DFT results

r2SCAN run on TiTaVRh intermetallic (P4mm) finished: wavelength of the dip in reflectivity = 410 nm, reflectivity at the dip wavelength = 48 %